Calculated properties

Formula & Space group & Case & Method & Remark & Electron effective mass [m_e] \\
\hline
HRhS$_{2}$ & Pmn2$_{1}$, orthorhombic & isolated sheet, 2 layers thick & TM & doubtful & 0.26 \\
Zr$_{3}$Mn$_{3}$Ir$_{3}$SiGe$_{2}$ & Imm2, orthorhombic & - & r2SCAN & doubtful & 1.48 \\
SnTeS4 & Pmn21 & sheet, 3 layers & rVV10 & - & 0.22 \\
Hf$_{2}$Zr$_{2}$S$_{7}$Se & Cm, monoclinic & - & v2-sregTM & doubtful & 0.63 \\
Cu2InAlTe4 & I-42m & - & LDA & doubtful & 0.05 \\
ZrSn2S6 & P-31m & sheet, 1 layer & GLLB-SC & - & 0.41 \\
HfSeH$_{2}$ & R$\bar{3}$m, rhombohedral & - & r2SCAN+D3(BJ) & - & 0.50 \\
InRhF$_{6}$ & C2/m, monoclinic & - & HSE06+D3 & doubtful & 1.57 \\
TeAsCl & P6$_{3}$mc, hexagonal & - & rVV10 & - & 0.21 \\
Mg$_{2}$Pb$_{3}$GeSn$_{2}$Se$_{8}$ & C2/m, monoclinic & - & r2SCAN & - & 0.15 \\
K$_{2}$AlGaSe$_{4}$ & C2, monoclinic & - & SCAN+rVV10 & - & 0.29 \\
CdSiPAs & Cc, monoclinic & - & r2SCAN & - & 0.35 \\